DFT results

Within r²SCAN + T-matrix and Boltzmann transport, interstitial Mg in ZnInGaO4 [R3m] (ordered model, charge +2, no free-carrier scattering, 1e20 defects/cm³) (remark: this method missed its lab check on dopants that give free carriers; the defect's scattering is probably a little low; the real, disordered material conducts heat much less well) is found to have a mean phonon-defect scattering rate (0.5 THz) of 0.025 ns⁻¹, a mean phonon-defect scattering rate (1 THz) of 0.35 ns⁻¹, a mean phonon-defect scattering rate (1.5 THz) of 2.1 ns⁻¹, a mean phonon-defect scattering rate (2 THz) of 9.0 ns⁻¹, a mean phonon-defect scattering rate (3 THz) of 110 ns⁻¹ and a mean phonon-defect scattering rate (4 THz) of 140 ns⁻¹.
A C_Ga center in β-Ga2O3 (tetrahedral Ga site, +1 charge state, off-center C, free-carrier scattering neglected, defect concentration 1 × 10²⁰ cm⁻³) was studied in HSE06 (partly with r²SCAN force constants) + T-matrix and Boltzmann transport (remark: the same calculation in r2SCAN missed its lab check on dopants that give free carriers; the defect's scattering is probably a little low), where its mean phonon-defect scattering rate (1.5 THz) equals 4.5 ns⁻¹, its mean phonon-defect scattering rate (2 THz) equals 15 ns⁻¹, its mean phonon-defect scattering rate (3 THz) equals 85 ns⁻¹, its mean phonon-defect scattering rate (4 THz) equals 94 ns⁻¹ and its mean phonon-defect scattering rate (6 THz) equals 120 ns⁻¹.
Interstitial Al in C [Fd-3m] (charge -1, no free-carrier scattering, 1e20 defects/cm³) was studied in HSE06 (partly with r²SCAN force constants) + T-matrix and Boltzmann transport (remark: the same calculation in r2SCAN missed its lab check on dopants that give free carriers; from a small supercell, whose images affect the defect strongly), where its mean phonon-defect scattering rate (4 THz) equals 1.0 ns⁻¹, its mean phonon-defect scattering rate (6 THz) equals 6.9 ns⁻¹, its mean phonon-defect scattering rate (8 THz) equals 40 ns⁻¹, its mean phonon-defect scattering rate (12 THz) equals 320 ns⁻¹, its mean phonon-defect scattering rate (16 THz) equals 250 ns⁻¹ and its mean phonon-defect scattering rate (24 THz) equals 220 ns⁻¹.
Within HSE06 (partly with r²SCAN force constants) + T-matrix and Boltzmann transport, a Na_Si center in 3C-SiC (charge q = 0, 2S = 3, n_def = 1×10²⁰ cm⁻³) (remark: the same calculation in r2SCAN missed its lab check; leaves out scattering by the defect's spin or reorientation; the change in the bonds probably reaches beyond the atoms calculated; from a small supercell, whose images affect the defect strongly) is found to have a mean phonon-defect scattering rate (2 THz) of 0.57 ns⁻¹, a mean phonon-defect scattering rate (3 THz) of 3.8 ns⁻¹, a mean phonon-defect scattering rate (4 THz) of 26 ns⁻¹, a mean phonon-defect scattering rate (6 THz) of 170 ns⁻¹, a mean phonon-defect scattering rate (8 THz) of 120 ns⁻¹ and a mean phonon-defect scattering rate (12 THz) of 110 ns⁻¹.